Simulation summary

PET-OMat-S (machine-learned potential) predicts that Al3GaPd4La2 [P-4m2, tetragonal] has a modulus of rigidity (Hill average) of 14.34 GPa, a modulus of elasticity (Hill average) of 40.90 GPa, a c11 of 129.9 GPa, a c12 of 59.73 GPa, a c13 of 83.04 GPa and a c33 of 118.3 GPa.
HISS predicts that Ag4Cu4Ir [I4/mmm, tetragonal] has an average DOS within approximately ±0.2 eV of the Fermi level of 0.241 states/eV per atom.
HSE predicts that sodium chromium disulfide [P-3m1, trigonal] (cell parameters taken from NaRhS2) has a B0 of 70 GPa.
r²SCAN predicts that Sn2GeC [P-6m2] has an average DOS within approximately ±0.2 eV of the Fermi level of 0.375 states/eV per atom.
r²SCAN predicts that AuAgPt2W2 [Imma, orthorhombic] has an average DOS within approximately ±0.4 eV of the Fermi level of 0.405 states/eV per atom.
PET-OMat-S (machine-learned potential) predicts that CoY3O [P4/mbm, tetragonal] (remark: without LO-TO splitting) has an ω_max(Γ) of 376 1/cm.
GGA-PBEsol gives Rh5Ru5Cr2 [Pmmm, orthorhombic] a formation energy per atom of 0.04 eV atom⁻¹.
AM05 predicts that SnPbCdMgTe4 [P2/m, monoclinic] (remark: doubtful: it includes the strain energy of another functional's geometry) has a formation energy per atom of -0.42 eV atom⁻¹.
LDA predicts that C6Al2Cl10N2S4 [P-1, triclinic] (external pressure of 2 GPa) has an effective mass of electrons of 1.66 m₀.
r²SCAN predicts that PdSrCl6 [R-3, rhombohedral] has a formation energy per atom of -1.34 eV atom⁻¹.
AM05 gives YPd2Ge2 [I4/mmm] (remark: doubtful: it includes the strain energy of another functional's geometry) a formation energy per atom of -0.82 eV atom⁻¹.
HSE06+D3 predicts that C12H4F4Cl2Se2 [P-1] (-1% uniaxial strain along [010]) (remark: doubtful) has a harmonic average of the effective mass of holes over crystal directions of 1.050 m₀.